[HSE06 ΔSCF on r2SCAN+rVV10 geometries] hydroxylated monoclinic HfO2(001) surface (7.6 bridging OH/nm²), O atom (bonded to C) of intact adsorbed CO, adsorbate coverage of 0.95 per nm² (remark: its lab check passed, but had no case like this; less sure, as electrons probably drifted into a level that the hole pulls down): BE(O 1s) relative to E_vac of the surface prior to adsorption (single-line experimental calibration) = 540.77 eV, O 1s BE shift from the substrate signal = 5.45 eV
[HSE06 ΔSCF on r2SCAN+rVV10 geometries] α-cristobalite SiO2(101) with 4.9 single silanols per nm², O atom (in C6H18N3O3Zr; bonded to H and O; donating an H bond to O) of the adsorbed product of the step O-Zr(NMe2)3* + O3 → O-Zr(NMe2)2(NMeCH2-OOOH)* (earlier: Zr(NMe2)4 binds at O-H and loses NMe2 as HNMe2), coverage 0.61 per nm² (remark: its lab check passed, but had no case like this; the product may have lower forms; less sure, as electrons probably drifted into a level that the hole pulls down): BE(O 1s) relative to E_vac of the surface prior to adsorption (single-line experimental calibration) = 539.48 eV, O 1s BE shift from the substrate signal = 1.53 eV